According to r2SCAN meta-GGA, Re interstitial migration in titanium monosilicide (space group Pnma) (setting with b shortest and a longest) has a Bader charge of Re in the lowest-energy configuration of -1.19 e, a m_Re, lowest-energy state of 0 μB, a defect-induced volume change upon relaxation, lowest-energy state of 24.5 Å3, a minimum Re-Si distance in the ground state of 2.31 Å and a minimum Re-Ti distance in the ground state of 2.48 Å.